DFT results

Compound; System; Functional; Remark; Isotropic ¹¹B hyperfine coupling a [MHz]; Axial ¹¹B hyperfine coupling b (A∥ = a + 2b) [MHz]
cubic boron nitride; N antisite on the B site (N(B)), charge +1, spin 1/2, about C3v symmetry, nucleus: B with 4 N at 1.54 to 1.63 Å, 3.12 Å from the atom with the most spin, mean of 6 alike; r2SCAN on HSE06 geometries; in a test radical the isotropic part was over 25% off the all-electron value; 1.01; 0.85